{"formula": "SiH2CH3 adsorbed on Ru/Si-terminated CsCl-type RuSi(110) precovered with 12.3 F per nm²", "case": "0.97 nm² cell", "xc": "rev-vdW-DF2", "remark": "the surface itself rearranges; the layer rearranges into a lower form than its reference; an adsorbed state may be short-lived; the layer has a lower arrangement that the search missed; may include a further rebuilding of the surface", "Bader charge on the adsorbate (net) [e]": 0.37, "Δφ on adsorption [eV]": -0.40, "highest harmonic wavenumber of the adsorbate [1/cm]": 3065}
{"formula": "Cu(cyclo[CCHCHCHCH]) adsorbed on Al/Cu-terminated η2-CuAl(001) (axes b < c < a)", "xc": "rev-vdW-DF2", "Bader charge on the adsorbate (net) [e]": -1.23, "work-function difference between the surface with and without the adsorbate, one adsorbate per 1.23 nm² [eV]": 0.00, "highest harmonic wavenumber of the adsorbate [1/cm]": 3143}